Simulation summary

## 3C-SiC [F-43m], C-site Cr (Cr_C), +1 charge state with 3 unpaired electrons, Cr displaced to an interstitial-like position next to a vacancy
hybrid DFT (HSE06) results
smallest eigenvalue of the on-site force-constant matrix of Cr: 14.3 eV/Å²
on-site force constant of Cr along the intermediate principal axis: 27.7 eV/Å²
largest eigenvalue of the on-site force-constant matrix of Cr: 27.7 eV/Å²